First-principles data

Crystal  System  Theory  Remark  Isotropic part of the ²⁹Si hyperfine tensor [MHz]  Anisotropic HF interaction constant b for ²⁹Si (defined by A∥ = a + 2b) [MHz]
4H-silicon carbide  substitutional Mo impurity at the Si site (Mo_Si), 4H polytype, charge -1, spin 3/2, on the quasi-cubic site of Si, about Cs symmetry, nucleus: Si with 4 C at 1.84 to 1.90 Å, 3.09 Å from the atom with the most spin, mean of 2 alike  HSE06  the isotropic part lacks core polarization  -21.5  -0.77